CdSn3O4 (Pm-3m, cubic) by revPBE -> min. optical phonon freq. at Γ (imag. as negative) -287.3 cm^-1
V2N (divanadium nitride) (P42/mnm, tetragonal) by DFT-PBE -> DOS within ~0.2 eV of EF 0.910 states/eV per atom, ħω_p (directional average) 4.121 eV, bare in-plane plasma frequency ωp,ab 4.221 eV, Drude plasma energy ħω_p along the c axis 3.912 eV, ⟨ρλ⟩ (orientational average) 8.159 10⁻¹⁶ Ω m², ab-plane ρ × λ 7.967 10⁻¹⁶ Ω m²